Simulation summary

Q: What does r²SCAN give for rhombohedral LaAgAl4Ge2 [#166]?
A: The bulk resistivity times mean free path along the axis where the product is largest is 99.6 ×10⁻¹⁶ Ω m².